CsCl-type SrCd was studied in vdW-DF-cx, where its DOS within ~0.2 eV of EF equals 0.664 states/eV per atom, its mean Fermi speed equals 5.949 10⁵ m/s, its directionally averaged bare plasma frequency equals 4.952 eV and its product of resistivity and electron mean free path, averaged over directions equals 15.00 10⁻¹⁶ Ω m².

YIn5N6 (space group C2/m) was studied in PET-OMat-S (machine-learned potential), where its volume equals 13.4 Å³/atom.

VSi4C5 (space group Imm2) was studied in DFT-r2SCAN (remark: doubtful: it includes the strain energy of another functional's geometry), where its formation energy per atom equals -0.17 eV atom⁻¹.

ScInGaAlO6 (space group R3) was studied in DFT-PBEsol, where its lattice constant a equals 5.169 Å, its lattice parameter c equals 13.75 Å, its calculated density equals 5.520 g/cm³, its mean NN distance equals 1.965 Å, its shortest In nearest-neighbour distance equals 2.083 Å and its d_max from In to its first coordination shell equals 2.289 Å.

GeSiO4 (space group Cmmm) (+0.5% biaxial strain in the (100) plane) was studied in DFT-PBE, where its theoretical minimum direct band gap equals 2.561 eV.

Within PBEsol+SOC, indium monotelluride (InTe) (space group Fm-3m) is found to have a DOS within ~0.2 eV of EF of 0.504 states/eV per atom and a mean Fermi speed of 9.197 10⁵ m/s.

Within DFT-r2SCAN, B20 nickel monosilicide (+2% uniaxial strain along [001]) is found to have a DOS within ~0.2 eV of EF of 0.308 states/eV per atom.

gamma-molybdenum monocarbide was studied in DFT (LDA), where its volume equals 10.0 Å³/atom.